DFT results

Crystal & Case & Theory & Remark & Result \\
\hline
gaseous Mo(NMe2)3⁺ & triplet, cation of: tris(dimethylamido)molybdenum & ωB97X-D3(BJ) & a ground state's spin is unsure & min. Mo-N distance (centre to ligand) 1.878 Å; max. central atom-ligand distance d(Mo-N) 1.888 Å; N-Mo-N bond angle (min.) 112 deg; largest N–Mo–N bond angle 116 deg \\
gaseous Mo(Me-amd) & name: (N,N'-dimethylacetamidinato)molybdenum & ωB97X-D3(BJ) & - & min. Mo-N distance (centre to ligand) 2.058 Å; max. central atom-ligand distance d(Mo-N) 2.363 Å; nitrogen–molybdenum–nitrogen angle 60 deg \\
gaseous Mo(NEt2)5 & - & PBE0-D3(BJ) & - & minimum Mo-N distance from the central atom to a ligand 1.947 Å; maximum Mo-N distance between the central atom and its ligands 2.047 Å; IAO atomic charge at the Mo centre 1.40 e; atoms-in-molecules (AIM) charge of the central Mo atom 2.22 e \\
gaseous Mo(NtBu)2(NH2)2 & - & PBE0-D3(BJ) & - & minimum Mo-N distance from the central atom to a ligand 1.732 Å; maximum Mo-N distance between the central atom and its ligands 1.961 Å; IAO atomic charge at the Mo centre 1.45 e; atoms-in-molecules (AIM) charge of the central Mo atom 2.35 e \\
gaseous Mo(NtBu)(NH2)2 & name: diamido(tert-butylimido)molybdenum & ωB97X-D3(BJ) & a ground state's spin is unsure & min. Mo-N distance (centre to ligand) 1.683 Å; max. central atom-ligand distance d(Mo-N) 1.943 Å; N-Mo-N bond angle (min.) 112 deg; largest N–Mo–N bond angle 135 deg \\
gaseous [Mo(NH2)4]2 & - & PBE0-D3(BJ) & - & minimum Mo-N distance from the central atom to a ligand 1.940 Å; maximum Mo-N distance between the central atom and its ligands 2.117 Å; IAO atomic charge at the Mo centre 1.23 e; atoms-in-molecules (AIM) charge of the central Mo atom 1.95 e; central atom–central atom distance 2.476 Å \\
gaseous Mo(NtBu)2(NH2)2⁺ & doublet, cation of: diamidobis(tert-butylimido)molybdenum & ωB97X-D3(BJ) & - & min. Mo-N distance (centre to ligand) 1.750 Å; max. central atom-ligand distance d(Mo-N) 1.920 Å; N-Mo-N bond angle (min.) 100 deg; largest N–Mo–N bond angle 116 deg \\
gaseous [Mo(NH2)5]2 & - & PBE0-D3(BJ) & a ground state's spin is unsure & minimum Mo-N distance from the central atom to a ligand 1.967 Å; maximum Mo-N distance between the central atom and its ligands 2.197 Å; IAO atomic charge at the Mo centre 1.59 e; atoms-in-molecules (AIM) charge of the central Mo atom 2.43 e; central atom–central atom distance 3.566 Å \\